{"compound": "cubic TaMoW2", "space_group": "Fm-3m", "method": "DFT-LDA", "atomic volume [Å^3/atom]": 16}